Simulation summary

zinc-blende GaAs (F-43m), Sr on Ga's site, charge -1, Sr relaxed off the site by r2SCAN meta-GGA (remark: rough, as an atom is too loosely held to be harmonic) -> on-site force constant of Sr (softest direction) 5.1 eV/Å², on-site force constant of Sr (intermediate direction) 5.1 eV/Å², on-site force constant of Sr (stiffest direction) 9.8 eV/Å²
3C-SiC, strontium incorporated on the silicon sublattice (SrSi), charge state +2, 2 unpaired electrons by HSE06 hybrid DFT (remark: its small supercell probably lowers the symmetry; from a small supercell, whose images affect the defect strongly) -> on-site force constant of Sr (softest direction) 10.7 eV/Å², on-site force constant of Sr (intermediate direction) 12.2 eV/Å², on-site force constant of Sr (stiffest direction) 12.4 eV/Å²